Calculated properties

Compound, Space group, System, Functional, Remark, Formation energy [eV atom⁻¹], experimental value
AgAl, P-6m2, -, SevenNet-l3i5 (machine-learned potential), -, -0.05, -
Ta2Si, I4/mcm, -, PET-OMAD-S (machine-learned potential), -, -0.61, formation enthalpy = -0.444 eV/atom (tetragonal)
BiSb3Se4Te2, -, two-dimensional structure, WC, doubtful: it includes the strain energy of another functional's geometry, -0.21, -
WTaS3Se, C2/m, "two-dimensional structure, 1-layer slab", MACE-MPA-0 (machine-learned potential), doubtful: it includes the strain energy of another functional's geometry, -0.88, -
PbKCsO3, P2_1/m, -, PBE+D3, doubtful: it includes the strain energy of another functional's geometry, -1.30, -
Ga4AlIn3As8, Pm, -, DFT (LDA), -, -0.28, -
NaK2Cl3, P-3m1, -, DFT-PBE, -, -1.93, -
Al4PAs2Sb, R3m, -, AM05, doubtful: it includes the strain energy of another functional's geometry, -0.33, -
Al4As3P, P-43m, -, PET-OMat-S+D3(BJ) (machine-learned potential), -, -0.45, -
Cd4ZnMgO6, Cm, -, SevenNet-0 (machine-learned potential), -, -1.37, -
Sn3CSi8, Cm, -, DFT-PBE, doubtful: it includes the strain energy of another functional's geometry, 0.18, -
AuCoZr4, I422, -, RPBE, doubtful: it includes the strain energy of another functional's geometry, -0.28, -